Simulation summary

| Compound | Case | Theory | Remark | Result |
|---|---|---|---|---|
| M-phase (P21/c) Hf0.5Zr0.5O2 (-101) film with 8 layers of metal ions and vacuum on both sides | Hf and Zr on alternating planes, each surface covered with 1 H2O per 35 Å² cell | r²SCAN+rVV10 | not checked against measurements; sensitive to the arrangement of H; the k-mesh can miss a band edge | E_vac − E_VBM averaged over both surfaces 6.98 eV; mean of the top- and bottom-surface EAs 2.58 eV; theoretical band-gap energy (counting any surface states) 4.4 eV |
| polar o-phase (Pca21) HfO2 (011) film with 8 layers of metal ions and vacuum on both sides | polar along c, each face carrying 1 NH3 per 37 Å² surface cell | one-shot HSE06 on r²SCAN+rVV10 orbitals and geometries | not checked against measurements; it may have no barrier to the lower form; sensitive to the arrangement of H; only metastable; the k-mesh can miss a band edge | ionisation energy of the positively polarised face 3.99 eV; VBM depth below the vacuum level of the negative polar face 6.39 eV; depth of the conduction band minimum below the vacuum level of the positive polar face 1.13 eV; EA (negative polar face) 3.54 eV; theoretical band-gap energy (counting any surface states) 2.9 eV |
| unsupported (101) slab of rutile SnO2 (space group P42/mnm) containing 6 cation layers | 1 O adsorbed as peroxide per 27 Å² cell on each surface | r²SCAN+rVV10 | not checked against measurements; the k-mesh can miss a band edge | E_vac − E_VBM averaged over both surfaces 7.63 eV; mean of the top- and bottom-surface EAs 6.62 eV; theoretical band-gap energy (counting any surface states) 1.0 eV |
| polar o-phase (Pca21) ZrO2 (011) film with 12 layers of metal ions and vacuum on both sides | polar axis [001], adsorbed species: OH⁻ (positive face) and H⁺ (negative face), 1 each per 38 Å² | r²SCAN+rVV10 | not checked against measurements; sensitive to the arrangement of H; the k-mesh can miss a band edge | ionisation energy of the positively polarised face 6.91 eV; VBM depth below the vacuum level of the negative polar face 5.65 eV; depth of the conduction band minimum below the vacuum level of the positive polar face 3.22 eV; EA (negative polar face) 1.96 eV; theoretical band-gap energy (counting any surface states) 3.7 eV |
| a free-standing (-111) film of 6 cation layers cut from monoclinic (P21/c) HfO2 | bare, doped with 2 Al for Hf and 1 O vacancy per 44 Å² cell, dopants in the middle layers | one-shot HSE06 on r²SCAN+rVV10 orbitals and geometries | not checked against measurements; the k-mesh can miss a band edge | IE (higher-E_vac face) 7.62 eV; ionisation energy I measured to the lower of the slab's two vacuum levels 7.56 eV; χ (face with higher E_vac) 2.26 eV; electron affinity of the surface with the lower vacuum level 2.20 eV; theoretical band-gap energy (counting any surface states) 5.4 eV |
| freestanding (110)-oriented cubic fluorite CeO2 (Fm-3m) film 8 cation layers thick | 2 F in place of one O, substitution density 1 per 42 Å² on each surface | one-shot HSE06 on r²SCAN+rVV10 orbitals and geometries | this method missed its lab check; the k-mesh can miss a band edge | IP (bulk VBM, average of both sides) 8.37 eV |
| 6-cation-layer free-standing (10-10) slab of hexagonal wurtzite ZnO (P63mc) | bare slab, in-plane cell relaxed, areas from the unrelaxed cell | r²SCAN+rVV10 | the same calculation in HSE06 missed its lab check; the k-mesh can miss a band edge | IP (bulk VBM, average of both sides) 6.23 eV |
| free-standing brookite TiO2 nanosheet with (210) faces and 2 cation layers | indexed with a = 9.2 Å, b = 5.4 Å, c = 5.1 Å, no adsorbates | r²SCAN+rVV10 | the same calculation in HSE06 missed its lab check; the k-mesh can miss a band edge | IP (bulk VBM, average of both sides) 7.29 eV |
| 6-cation-layer free-standing (10-10) slab of hexagonal wurtzite AlN (P63mc) | pristine surface | one-shot HSE06 on r²SCAN+rVV10 orbitals and geometries | not checked against measurements; the k-mesh can miss a band edge | E_vac − E_VBM averaged over both surfaces 6.46 eV; mean of the top- and bottom-surface EAs 2.48 eV; theoretical band-gap energy (counting any surface states) 4.0 eV |
| free-standing α-Al2O3(01-12) thin film (corundum, R-3c, 8 cation layers) | indices based on a 4.8 × 4.8 × 13.0 Å unit cell, -2% in-plane biaxial strain, no adsorbates | one-shot HSE06 on r²SCAN+rVV10 orbitals and geometries | this method missed its lab check; the k-mesh can miss a band edge | IP (bulk VBM, average of both sides) 8.09 eV |
| unsupported (001) thin film of β-phase (C2/m) Ga2O3 with a thickness of 6 cation layers | 2×1 slab with NH3 adsorbed on both sides, 1 per 37 Å² on each, indexed to a 12.2 × 3.0 × 5.8 Å cell | r²SCAN+rVV10 | not checked against measurements; sensitive to the arrangement of H; the k-mesh can miss a band edge | E_vac − E_VBM averaged over both surfaces 6.28 eV; mean of the top- and bottom-surface EAs 3.54 eV; theoretical band-gap energy (counting any surface states) 2.7 eV |